Simulation summary

At the HSE06 level, orthorhombic CuPr4LiO8 (No. 65) (remark: 4f levels left out) shows a theoretical energy gap of 2.75 eV.
At the r²SCAN level, C15 Fe2Pr (No. 227) (remark: 4f levels left out) shows a theoretical energy gap of 0.00 eV.
At the HSE06 level, monoclinic V5CuO12 (No. 5) shows a theoretical energy gap of 1.25 eV.
According to r²SCAN, tetragonal InPt7Sb2 (No. 139) has a theoretical energy gap of 0.00 eV.
According to r²SCAN+rVV10, trigonal TmGdCs2S4 (No. 164) (remark: 4f levels left out) has a theoretical energy gap of 2.50 eV.
According to GW (G0W0@r²SCAN), monoclinic CoBaTeO6 (No. 5) has a theoretical energy gap of 2.01 eV.
According to HSE06, rhombohedral ZnPuAsO (No. 166) has a theoretical energy gap of 0.82 eV.
According to r²SCAN, Ca3Ir2Si3 (Cmcm) has a theoretical energy gap of 0.00 eV.